Simulation summary

alpha-Bi$_{2}$Mo$_{3}$O$_{12}$, (010)-oriented surface, O termination above 5 O, from the bulk band edges | HSE06 | E$_{vac}$ − E$_{CBM}$: 4.43 eV
CaO$_{4}$Sb$_{2}$ (#12), (100)-oriented surface, Sb termination above SbO$_{2}$, from the bulk band edges | r2SCAN+rVV10 | E$_{vac}$ − E$_{CBM}$: 2.18 eV
InMoO$_{4}$ (#164), (0001)-oriented surface, half a plane of In termination above O, from the bulk band edges | r2SCAN+U | E$_{vac}$ − E$_{CBM}$: 3.75 eV
rhombohedral CoF$_{6}$Zr, (10$\bar{1}$4)-oriented surface, half a plane of F termination above half a plane of F and CoZrF$_{2}$, from the bulk band edges | HSE06 | E$_{vac}$ − E$_{CBM}$: 3.83 eV